DFT results

GeClF (Pnma) by Meep, on r2SCAN with the gap of HSE06 -> extinction ratio of the wire-grid polariser at a wavelength of 193 nm 33.9 dB, WGP transmission T (λ = 193 nm) 29 %
Bi₂O₃ (Fd3̄m) by r2SCAN -> calculated density 8.54 g/cm^3, decomposition energy (negative if stable) 36 meV/atom, E_coh 3.86 eV/atom [observed: Bi2O3 (P21/c): cohesive energy = 1735.6 kJ/mol (298.15 K, enthalpy of atomisation at 298 K); Bi2O3 (α, P21/c): density = 9.2 g/cm³ (directly measured density)]
SrB₂O₄ (P2₁/c) by r2SCAN -> ΔHf -2.91 eV/atom
Li₂CuSb (F4̄3m), temperature: 600, bands: hse06, carriers: holes, doping: 19 by AMSET without the carriers' screening of phonons (r2SCAN's bands fitted to HSE06's, with spin-orbit coupling) -> hole mobility at 600 K (AMSET) 175 cm²/(V s), AMSET hole mobility along the second-best axis at 600 K 175 cm²/(V s), relative contribution of polar optical phonons to hole scattering in the pure crystal at 600 K 94 %, polar optical phonon scattering rate of holes in the pure crystal at 600 K 40.2 per ps, hole mobility at p = 10¹⁹ cm⁻³ and 600 K (AMSET) 138 cm²/(V s), AMSET electrical conductivity at 600 K for a hole concentration of 10¹⁹ cm⁻³ 222 S/cm
Mg₂BeS₃ (Imm2) by r2SCAN -> ΔHf -1.45 eV/atom
Cs5RbIn2Bi2As2 (C2/m) by r2SCAN+rVV10 -> magnetic moment per atom 0.00 μ_B/atom
MgHg₆ (R3̄) by r2SCAN -> magnetic moment per atom 0.00 μ_B/atom
La₄Ti₃O₁₂(112̄6) surface (R3̄) by r2SCAN -> E_surf 1.14 J/m²
Pb₂ZrGeO₆ (R3m) by HSE06 -> calculated bandgap energy 3.88 eV
Y₂WO₆ (P2/c) by HSE06 -> magnetic moment per atom 0.00 μ_B/atom
Cu₂ZnO₂ (I4/mmm) by DD-r2SCANH with spin-orbit coupling -> calculated bandgap energy 3.28 eV
3R-CuScO₂ by r2SCANh, of the electrons alone, at long wavelengths -> optical anisotropy Δn 0.194, n 2.235
Zr2NiP2 (P63/mmc) by r2SCAN -> magnetic moment per atom 0.00 μ_B/atom
Ta₄N₅ (I4/m) by r2SCAN -> G 182 GPa, Young modulus 458 GPa
ThCoSb (F-43m), (310) surface, no spin by r2SCAN -> E_surf 1.24 J/m²
Ba2N (I4/mcm) by r2SCAN+rVV10, for the best-conducting or the mean polarisation -> ħω at interband Im ε = 1 (best-conducting or mean polarization) 1.03 eV, lowest plasmon energy for the most conductive or the average polarisation 0.76 eV
tetragonal PbTiO₃, temperature: 300 by HSE06 -> lattice thermal conductivity along the most conductive direction at 300 K from the Boltzmann transport equation with HSE06 6.68 W/(m·K), Tr(κL)/3 of the isotope-pure crystal at 300 K from the phonon Boltzmann equation with HSE06 5.59 W/(m·K), fractional four-phonon scattering rate Γ4/Γ_tot of heat-carrying phonons at 300 K from the HSE06 Boltzmann transport equation (BTE) 14.0 %, κ-weighted median phonon MFP (HSE06, BTE, 300 K) 26.6 nm, HSE06 lattice thermal conductivity in the a direction at 300 K from the phonon BTE 6.68 W/(m·K), bb component of the lattice thermal conductivity tensor at 300 K (BTE with HSE06 force constants) 6.68 W/(m·K) [observed: thermal conductivity = 2 W/(m K) (single crystal)]
Be₇C₂N₂ (Fd3̄m) by r2SCAN with the gap of HSE06, with independent particles -> largest principal refractive index in the long-wavelength limit 2.31, E0 (Wemple-DiDomenico model) 9.4 eV
AlOF (R3m), (11-20) surface by r2SCAN+rVV10 -> E_surf 0.62 J/m²
half-Heusler HfIrSb by HSE06 -> calculated bandgap energy 1.66 eV
TlMg₂SbO₆ (R3), gap: HSE06 by the Bethe-Salpeter equation (on r2SCAN's bands) -> BSE binding energy of the lowest singlet exciton 0.300 eV, energy of the first bright exciton relative to the lowest singlet exciton 0.000 meV, energy of the first non-dark singlet exciton relative to the lowest singlet 0.000 meV
GaGeNbO₆ (I4̄) by r2SCAN -> volume 10.3 Å^3/atom
Te₇S₂ (C2) by r2SCAN+rVV10 -> volume 31.7 Å^3/atom
Zn₂GeTe₄ (I4̄), temperature: 300 by r2SCAN+rVV10 -> LTC in the direction of easiest heat flow at 300 K from the phonon Boltzmann equation at the r2SCAN level 5.66 W/(m·K), Tr(κL)/3 of the isotopically pure material at 300 K (BTE, r2SCAN functional) 5.17 W/(m·K), four-phonon contribution to the total scattering rate of heat-carrying phonons at 300 K (BTE, r2SCAN) 8.5 %, thermal-conductivity-weighted median phonon mean free path at 300 K from r2SCAN BTE calculations 60.8 nm, a-axis lattice thermal conductivity at 300 K (r2SCAN, phonon BTE) 5.66 W/(m·K), lattice thermal conductivity along the b axis at 300 K (BTE, r2SCAN) 5.66 W/(m·K)
Mo₄SiO₈ (F4̄3m) by r2SCAN -> magnetic moment per atom 0.00 μ_B/atom
AlSbO4 (P2/c), (11-1) surface by r2SCAN -> E_surf 1.43 J/m²
Ag₃GeS₄ (I4̄2m) by r2SCAN+rVV10 -> G 12 GPa, Young modulus 35 GPa
Pb8MnTi7O24 (P4mm), carriers: holes by HSE06 (remark: without spin-orbit coupling) -> min[E_VB1(k) − E_VB2(k)] for the top two valence bands near the VBM (HSE06) 0.00 eV
Hf₄TiO₅ (P31m) by r2SCAN+U -> magnetic moment per atom 0.00 μ_B/atom
Mg₃VO₄ (Pm3̄m), temperature: 300 by Boltzmann equation in r2SCAN+U (remark: without scattering by spins) -> ratio of maximum to minimum directional lattice thermal conductivity at 300 K from the Boltzmann transport equation with r2SCAN+U 1.00
NiPtRh₂O₆ (R3) by r2SCAN+U (remark: the magnetic order is undecided) -> largest atom-resolved magnetic moment 1.66 μB, net magnetization 0.22 T, lowest energy among non-FM spin configurations, referenced to FM 0.0 meV per magnetic atom
Cu2ZnTiTe4 (P-42m) by HSE06 -> calculated bandgap energy 1.92 eV